DFT results

1. β-Ga2O3 (C2/m) with Si on 2.5% of the Ga sites (9.5×10²⁰ cm⁻³), periodic array of neutral dopants, site beside 4 O, at the undoped r2SCAN lattice, no spin-orbit coupling: LAK on r²SCAN geometries (remark: the same calculation in HSE06 missed its lab check) rise of the absorption edge (undoped host with as many electrons in rigid bands) 1.027 eV, optical effective mass (undoped host with as many electrons in rigid bands) 0.427 m_e, unscreened plasma energy (undoped host with as many electrons in rigid bands) 1.75 eV
2. hydrogen-terminated Si0.5Ge0.5 (100)-(2×1) with singly capped dimer atoms, modified by adding 1.6 × 10¹⁴ cm⁻² of HF, recoil ejection of SiF2 from the surface, kick along the outward normal to the group SiF2 as a whole, which has 1 Si-Si and 1 Si-Ge bonds to the surface and whose Si lies 1.45 Å below the highest atom, 1.22 nm² cell at 0 K, one trajectory after a recoil of 4.909 eV: r²SCAN molecular dynamics force pulling the SiF2 back (at 14.8 fs) 2.79 eV/Å, force pulling the SiF2 back (at 29.8 fs) 3.29 eV/Å, force pulling the SiF2 back (at 52.3 fs) 2.96 eV/Å, force pulling the SiF2 back (at 107.8 fs) 0.51 eV/Å, force pulling the SiF2 back (at 236.8 fs) -0.06 eV/Å, force pulling the SiF2 back (at 341.8 fs) 0.04 eV/Å
3. gaseous GeCl2(NH3), name: amminedichlorogermanium: ωB97M-V//ωB97X-D3(BJ) Cl 3p share of the orbital emptied by vertical ionization 43 %, Ge 4s share of the orbital emptied by vertical ionization 28 %, Ge 4p share of the orbital emptied by vertical ionization 22 %, root-mean-square radius of the orbital emptied by vertical ionization 2.0 Å
4. gaseous InMe2(nBu)⁻, doublet, anion of: butyldimethylindium: ωB97X-D3(BJ) Hirshfeld charge on the In atom 0.10 e, Hirshfeld charge on each methyl ligand -0.35 e, Hirshfeld charge on the butyl ligand -0.38 e, Hirshfeld spin population on the In atom 0.74, Hirshfeld spin population on each methyl ligand 0.09, Hirshfeld spin population on the butyl ligand 0.09
5. low-density amorphous InGaZnO4 (5.24 g/cm³), O atom (bonded to 1 In, 1 Ga and 1 Zn at 1.88 to 2.06 Å), sample 3, generated by quenching, no defect introduced: r²SCAN with semicore states (remark: such values missed their lab check; a learned potential made the glass) quadrupole coupling C_Q of ¹⁷O -4.52 MHz
6. amorphous In-Ga-Zn-O (In:Ga:Zn = 2:3:1), O atom (bonded to 2 Ga and 1 Zn at 1.83 to 2.06 Å), sample 1, generated by quenching, no defect introduced: LAK on r²SCAN geometries (remark: such values missed their lab check; a learned potential made the glass) quadrupole coupling C_Q of ¹⁷O 5.11 MHz
7. surface step (CH3)3CNH* + O* → (CH3)3CN* + OH* on the (110) face of molybdenum: r²SCAN+rVV10//rev-vdW-DF2 (remark: not checked against measurements) reaction energy (each species adsorbed separately) -0.05 eV
8. amorphous SiO2 with 4.1 OH per nm², carrying the product of O-H* + Ru(dmpd)2 → O-Ru(dmpd)* + Hdmpd, reaction Ru(dmpd)* + H2 → RuH* + Hdmpd, surface cell area 1.45 nm²: r²SCAN+rVV10 (remark: one patch of a glass that a learned potential made; the precursor's own reaction is doubtful; the slab has a lower form) length of the new Ru-H bond in the product 1.56 Å
9. gas-phase reaction TaCl4(OtBu) → TaCl4(OH) + Me2C=CH2: PBE0-D3(BJ) (remark: not checked against measurements) reaction enthalpy at 298 K 100.5 kJ/mol, reaction entropy at 298 K and 1 bar 180 J/(mol K)
10. gallium zinc oxide (amorphous, 2 Ga per 1 Zn), Ga atom (bonded to 5 O; 3.70 Å from the defect) at interstitial H (charge -1; as H on metal; nearest metals Zn at 1.6 Å, Zn at 1.7 Å, Zn at 2.4 Å, Zn at 2.8 Å and Ga at 3.5 Å): LAK on r²SCAN geometries (remark: such values missed their lab check; a learned potential made the glass; usually not the lowest form at this charge; includes a lasting rearrangement of the glass) quadrupole coupling C_Q of ⁷¹Ga -13.5 MHz
11. OH/H-terminated Ge(100)-(2×1) (one of each per dimer, all OH on the same side of the dimer row), band of the rock of CH3 bonded to Si (mixed with the antisymmetric Si-C stretch of CH3 bonded to Si; the 2nd highest in wavenumber of 3 such; 2 modes per cell) at the reacting site after the step O-H* + SiMe3(NMe2) → O-SiMe3* + HNMe2, 1.3 nm² surface cell: DFT (PBEsol) (remark: not checked against measurements; the product may have lower forms) infrared intensity (per cell, field normal to the surface) 1.5 km/mol
12. Al-Lu compound Al2Lu (Fd-3m), vacancy on the Lu sublattice: r2SCAN meta-GGA relaxation volume (96-site supercell) -3.7 Å³